DFT-PBEsol predicts that a 2-atom Pt cluster on Cu(111) (unreacted with the surface) (remark: the same calculation in r2SCAN+rVV10 missed its lab check) has an energy of the heaped or upright form less the flat-lying form of 2.62 eV. DFT (r2SCAN) gives an O atom (bonded to 4 Zn; 3.72 Å from the defect) at interstitial H (charge -1; as a hydroxyl; nearest metals Zn at 2.4 Å, Zn at 2.4 Å, In at 2.6 Å, Zn at 2.7 Å and Zn at 2.7 Å) in a-InGaZnO (In:Ga:Zn = 1:3:6) (remark: such values missed their lab check; a learned potential made the glass; metals trap two of the electrons, and in HSE06 such forms are almost never as stable as charge +1) a C_Q(¹⁷O) of 2.79 MHz and an asymmetry parameter η of the electric field gradient tensor of 0.09. r2SCAN ΔSCF on r2SCAN+rVV10 geometries predicts that a C atom (in C6H6N; bonded to H and 2 C, and to 2 W of the surface) of the adsorbed product of the step aniline → NHPh* + H* (aniline dissociates at a bond to H) on pristine W(110) (coverage 0.88 per nm²) (remark: its lab check passed, but had no case like this; the product may have lower forms) has a C 1s BE (vs. EF, one-point calibration to experiment) of 284.46 eV. DFT (r2SCAN) predicts that Si-site Mn at the (011) twin boundary in the C54 phase of TiSi2 (one solute atom per 1.13 nm², with a the shortest axis and c the longest) (remark: not checked against measurements) has a ΔE_seg for the lowest-energy segregation site, bulk TiSi2 substitutional reference (negative = attractive) of -0.31 eV. DFT (LDA) predicts that wurtzite AlN with O on 6.25% of the anion sites and compensating vacancies on 2.08% of the cation sites ((0001) film at -1% biaxial strain, Al47N45O3 cell) (remark: the same calculation in HSE06 missed its lab check) has a calculated Eg (counting any defect levels) of 3.58 eV. PBEsol ΔSCF on r2SCAN+rVV10 geometries predicts that a Cl atom (bonded to 3 Ir of the surface) of adsorbed atomic Cl on pristine Ir(111) (coverage 0.98 per nm²) has a Cl 2p3/2 BE (vs. EF, one-point calibration to experiment) of 198.96 eV. B2GP-PLYP-D3(BJ)//ωB97X-D3(BJ) gives the gas-phase ion-pair formation e⁻ + Zr(MeCp)Me → ZrMe⁺ + MeCp⁻ + e⁻ (remark: not checked against measurements) a thermodynamic energy threshold E_thr at 0 K of 9.14 eV. DFT-PBEsol predicts that Pca2₁ ZrO2 with 6.25% Ce on the cation sites ((111) film at +3% biaxial strain, one quasi-random Zr30Ce2O64 cell) (remark: not checked against measurements) has an a of 5.339 Å, a b lattice parameter of 5.145 Å and a cell parameter c of 5.145 Å. DFT-PBEsol predicts that a 2-atom antimony nucleus on the clean distorted cubic TaN(100) surface (lowest form found, unreacted with the surface) (remark: the same calculation in r2SCAN+rVV10 missed its lab check; a soft, vacancy-free slab, unlike the real crystal) has an energy released per atom when isolated adatoms aggregate into the cluster (positive if exothermic) of 0.23 eV, a dissociation energy for loss of one atom as an isolated adatom of 0.47 eV and an energy released per atom on forming the adsorbed cluster from free gas-phase atoms (positive if exothermic) of 3.48 eV. RPBE//rev-vdW-DF2 gives Al/Ir-terminated IrAl(110) with an adlayer of P atoms (1.02 nm² cell) (remark: not checked against measurements) a mean energy of formation per adsorbate from PH3(g) and H2(g) at 1.0 per nm² of -1.02 eV, a mean energy of formation per adsorbate from PH3(g) and H2(g) at 3.9 per nm² of -0.85 eV, a mean energy of formation per adsorbate from PH3(g) and H2(g) at 5.9 per nm² of -0.76 eV, a mean energy of formation per adsorbate from PH3(g) and H2(g) at 7.8 per nm² of -0.60 eV, a mean energy of formation per adsorbate from PH3(g) and H2(g) at 9.8 per nm² of -0.51 eV and a mean energy of formation per adsorbate from PH3(g) and H2(g) at 11.7 per nm² of -0.42 eV. rev-vdW-DF2 gives the reaction Mo(CH2CHCHCH2)2* + O* → Mo(CH2CHCHCH2)* + CH2CHCH(CH2)O* on the Mo(110) surface (remark: this method missed its lab check; a lower path, on which other bonds change too, may exist; the barrier may be too low, as DFT didn't follow the whole path; the barrier may be far too high, as the path may not begin at the reactant's lowest pose) a barrier height from the separately adsorbed reactants of 2.93 eV. RPBE//r2SCAN+rVV10 predicts that the etch step *Hf + *OH + HF(g) + H2O(g) → *Hf-F + H2O(g) + H2O(g) (HF turning OH into H2O, with H2O as the proton's relay) on aminated monoclinic HfO2(001), with 3.8 bridging NH2 and 3.8 bridging OH per nm² (1.06 nm² cell) (remark: not checked against measurements; the surface is metastable, as it has a lower form) has a joint adsorption energy of both molecules prior to reaction, with negative values for bound states of -0.22 eV. rev-vdW-DF2 on r2SCAN+rVV10 geometries predicts that a single Ag atom on free-standing 1L 1H-MoS2 with one S vacancy in the upper face at ε = +6% (biaxial tension) (remark: not checked against measurements; from below, a trap on the path costs more to leave) has an Ea for penetration of the sheet from above, from the landing site of 2.86 eV and a ΔE‡ for upward passage through the sheet, relative to the landing site on the lower face of 1.34 eV. ωB97M-V//ωB97X-D3(BJ) gives gaseous SbClBr (name: bromochloroantimony) (remark: a ground state's spin is unsure) an energy of the relaxed anion relative to the anion at the neutral geometry of -0.14 eV. r2SCAN+rVV10 with HSE06 band edges gives silicon at the sulfur position (Si_S) in 2H-tungsten disulfide (remark: a further charge may be stable) a maximum stable charge state of 0.00 e and a lowest stable defect charge state of -2 e. scalar-relativistic r2SCAN predicts that a two-atom system of uncharged Li and B in free space (lowest electronic state found, relative to the separate atoms) (remark: not checked against measurements) has an interaction potential at an internuclear distance of 0.25 Å of 305.7 eV, an interaction potential at an internuclear distance of 0.3 Å of 211.3 eV, an interaction potential at an internuclear distance of 0.35 Å of 149.3 eV, an interaction potential at an internuclear distance of 0.4 Å of 107.6 eV, an interaction potential at an internuclear distance of 0.45 Å of 79.08 eV and an interaction potential at an internuclear distance of 0.5 Å of 59.24 eV. HSE06 + transition-state theory with r2SCAN prefactors predicts that a-In-Ga-O (In:Ga = 1:5) containing an H_i defect (180-atom sample no. 5) (remark: a learned potential made the glass; the activation energy is too high, to judge by measurements) has a defect diffusivity at 100 °C in charge state +1, as log10(D in cm²/s) of -17.5, a defect diffusivity at 200 °C in charge state +1, as log10(D in cm²/s) of -14.1, a defect diffusivity at 300 °C in charge state +1, as log10(D in cm²/s) of -11.9 and a defect diffusivity at 400 °C in charge state +1, as log10(D in cm²/s) of -10.4. LAK on r2SCAN geometries predicts that a Ga atom (neighbours O at 1.83, 1.93, 1.93 and 2.21 Å; H at 1.61 Å; nearest metal Ga at 3.03 Å; 1.61 Å from the defect) at an O vacancy holding one H (charge 0; as H on metal; the missing O was bonded to 1 In and 3 Ga; nearest metals Ga at 2.1 Å, In at 2.1 Å, Ga at 2.3 Å, Ga at 2.4 Å and Ga at 3.3 Å) in amorphous In-Ga-O with In:Ga = 1:2 (remark: not checked against measurements; a learned potential made the glass; the isotropic part lacks core polarization; this form is never the stable one in HSE06) has an isotropic average Tr(A)/3 of the ⁶⁹Ga hyperfine tensor of 743 MHz, a principal hyperfine parameter Aii(⁶⁹Ga), smallest by absolute value of 717 MHz, a ⁶⁹Ga hyperfine principal value (intermediate in magnitude) of 718 MHz and a principal ⁶⁹Ga hyperfine coupling constant of largest magnitude of 794 MHz. ωB97M-V/SMD//B3LYP-D4 with 12 explicit outer waters gives aqueous [ZrCl(H2O)7]³⁺ (dodecahedral, singlet) a net IAO charge on the outer-sphere waters of 1.06 e. DFT (r2SCAN) gives an O atom (bonded to 1 In and 2 Ga at 1.82 to 2.09 Å) in amorphous InGaZnO4 generated with a cooling rate of 270 K/ps (defect-free, quenched sample 6) (remark: such values missed their lab check; a learned potential made the glass) a C_Q(¹⁷O) of 5.27 MHz and an asymmetry parameter η of the electric field gradient tensor of 0.70. scalar-relativistic r2SCAN gives a two-atom system of uncharged Ca and Pd in free space (lowest electronic state found, classical scattering by the repulsive part of the potential, Ca striking Pd at rest, by laboratory energy) (remark: not checked against measurements) a stopping cross section due to elastic nuclear collisions at 138 eV of 210 eV Å², a stopping cross section due to elastic nuclear collisions at 413 eV of 398 eV Å², a stopping cross section due to elastic nuclear collisions at 1377 eV of 736 eV Å² and a stopping cross section due to elastic nuclear collisions at 4130 eV of 1110 eV Å². rev-vdW-DF2 gives the reaction (Cp)* → cyclo[CCHCHCHCH]* + H* on Co/Si-terminated CoSi2(110) (remark: not checked against measurements) a reaction energy with each species adsorbed separately of 0.38 eV. harmonic transition-state theory on RPBE//rev-vdW-DF2 gives the reaction Rh(CH2CHCHCH2)(Cp)* → Rh(CH2CHCHCH)(Cp)* + H* on Rh(111) (remark: DFT didn't follow the whole path) a log10 kf(200 °C) in s⁻¹ of 4.3, a log10 kf(300 °C) in s⁻¹ of 5.7, a log10 kf(400 °C) in s⁻¹ of 6.7, a log10 of the backward rate constant in site⁻¹ s⁻¹ at 300 °C and unit coverages of -1.0 and a log10 of the reaction probability per gas-surface collision at 300 °C of -6.9. DFT (r2SCAN) predicts that Mo substituting for Si at the coincidence interface of tetragonal MoSi2(110) with Ru(0001) (substituting on the most open Si site, one antisite atom per 1.24 nm², matched at 7:19 surface cells, rotated by 4.2°, Ru strained by 1.6% and 1.3%) (remark: not checked against measurements; an idealized interface, with no sites tried inside the Ru) has a bulk-to-segregation-site energy difference for the solute, substitutional in bulk MoSi2 as reference (negative = exothermic segregation) of -2.69 eV.